1. Ca5Zn3 [I4/mcm, no. 140]: r2SCAN percent change of axes for 1 percent of volume (a) 0.28, percent change of axes for 1 percent of volume (c) 0.44